In the lab, PdO (P42/mmc) shows an optical gap of 0.6 eV (298 K, diffuse reflectance). Calculations on PdO in Fm3̄m, #225 with HSE06 hybrid DFT yield a theoretical minimum direct band gap of 2.49 eV.
Calculations on Si35C37 in P-42m with HSE06 hybrid DFT yield a D_calc of 3.25 g/cm^3 and an E_compound − E_competing phases of 44 meV atom⁻¹.
With r²SCAN, against HSE06's band edges, we obtain for a H interstitial defect in AgCu₂PS₄ in Pmn2₁, #31 a donor ionization energy of 1.21 eV, an acceptor level above the VBM of 1.22 eV, a deepest defect level measured from the nearest band edge of 1.21 eV and a formation energy of interstitial H⁺ with the Fermi level at the valence band maximum of 0.83 eV.
With r2SCAN meta-GGA, we obtain for ZrTe in R3̄m, #166 (remark: the magnetic order is undecided) a site magnetic moment (max.) of 0.17 μ_B, a magnetisation μ0M of 0.04 T and a magnitude of the spin polarisation P at the Fermi energy of 60 %.
With r2SCAN meta-GGA, we obtain for BaPdSe in Cmcm, #63 a compression modulus of 39 GPa.
Calculations on CsBO₂ in R3̄c, #167 with r²SCAN+rVV10 yield an elongation of the crystal's equilibrium form of 1, a particle flatness (Wulff model) of 1.65, a percentage of total facet area from the dominant form in the equilibrium morphology of 45 %, an area-averaged γ of the equilibrium crystal shape (ECS) of 0.35 J/m^2, a formation energy ΔEf for a 5 nm crystallite of -2.417 eV atom⁻¹ and an equilibrium morphology sphericity of 0.90.
With r2SCAN meta-GGA, we obtain for Li₂Sr₃CaY₂Mg₁₀N₁₂ in P3m1, #156 an E_compound − E_competing phases of 19 meV atom⁻¹.
With r2SCAN meta-GGA, we obtain for sarcopside-type Mg₃(PO₄)₂ a self-trapping energy for holes of 0.94 eV, a hole polaron level above the VBM of 2.41 eV and an O-centered hole polaron level depth of 2.41 eV.
Calculations on Ti4W6O25 in Cmcm with r2SCAN meta-GGA yield a site magnetic moment (max.) of 0.37 μ_B, a magnetisation μ0M of 0.00 T and an energy advantage of parallel spin alignment over the best alternative arrangement of -8 meV per magnetic atom.
Calculations on Cr₂ZrO₈ in Pmn2₁, #31 with r2SCAN meta-GGA yield a total magnetic moment per atom of 0.00 Bohr magnetons per atom.
With r2SCAN meta-GGA, we obtain for IrB in P6₃/mmc, #194 a total magnetic moment per atom of 0.00 Bohr magnetons per atom.
Calculations on Ni₄GaSi₇ in Cm, #8 with r2SCAN meta-GGA yield a D_calc of 5.42 g/cm^3, an E_compound − E_competing phases of 73 meV atom⁻¹, a cohesion energy of 4.82 eV atom⁻¹ and a DOS at the Fermi level of 0.20 per eV per atom.
With r2SCAN meta-GGA, we obtain for Hf2N2Te in P63/mmc a modulus of elasticity in shear of 69.2 GPa and a Young's modulus of elasticity of 180 GPa.
With r2SCAN meta-GGA, we obtain for the (001) surface of SrMo₂O₇ in P1̄, #2 a ΔE_ads(H₂O) at a metal/metalloid cation site of -1.10 eV, a ΔE_ads(NH₃) at a metal/metalloid cation site of -1.40 eV and a relative energy of adsorption ΔEad(H₂O) − ΔEad(NH₃) at a surface metal or metalloid ion of 0.31 eV.
With r²SCANh, we obtain for ZnBeS₂ in R3m, #160 a total magnetic moment per atom of 0.00 Bohr magnetons per atom.
Calculations on beta-K2SO4-type Ba₂SiO₄ with r2SCAN meta-GGA yield a compression modulus of 80 GPa.
Calculations on CuPt-type InGaAs₂ with r²SCAN+rVV10 yield a compression modulus of 65 GPa.
With r²SCAN+rVV10, we obtain for the (130) surface of BSI in Pca2₁, #29 a surface formation energy of 0.19 J/m^2.
Calculations on the (0001) surface of Y6Zr3NbSn6 in P312 with r2SCAN meta-GGA yield a surface formation energy of 1.26 J/m^2.
Calculations on Hf2Zr2C2O2N in R-3m with r2SCAN meta-GGA yield an average volume per atom of 12.1 Å³/atom.
With r2SCAN meta-GGA, we obtain for ZrTaGa₄ in Pmma, #51 a D_calc of 9.09 g/cm^3, a cohesion energy of 4.56 eV atom⁻¹ and a DOS at the Fermi level of 0.32 per eV per atom.
Calculations on ThCu₂Zn₃ in P6/mmm, #191 with r2SCAN meta-GGA yield a formation energy from the elements of -0.31 eV atom⁻¹.
Calculations on Cu substituting for Zn in ZnGaPS in Pmn2₁, #31 with r²SCAN, against HSE06's band edges yield a deepest defect level measured from the nearest band edge of 0.62 eV and a Cu acceptor level above the valence band maximum of 0.62 eV.
Calculations on KNa₂LaPd₆B₂ in R3̄m, #166 with r2SCAN meta-GGA yield an average volume per atom of 22.5 Å³/atom.